formula  system  functional  remark  BE(O 1s) relative to E_vac of the surface prior to adsorption (single-line experimental calibration) [eV]  binding energy offset of the oxygen 1s photoemission peak from the substrate's own peak [eV]  O 1s core-level shift excluding final-state screening, relative to the same line of the substrate [eV]  screening component of the substrate-referenced oxygen 1s binding-energy shift [eV]
HfO2(001) (monoclinic, clean surface)  surface O atom (bonded to 2 Hf, and to Si of the adsorbate; 0.1 Å above the adsorbate-free surface's top heavy atom) beside reacted SiMe3(NHSiMe3) (split into C3H10NSi (on Hf) and C3H9Si (on O)), θ = 0.95 nm⁻²  r²SCAN ΔSCF on r²SCAN+rVV10 geometries  its lab check passed, but had no case like this; the surface is metastable, as it has a lower form; other products may be lower  536.93  0.88  0.40  0.48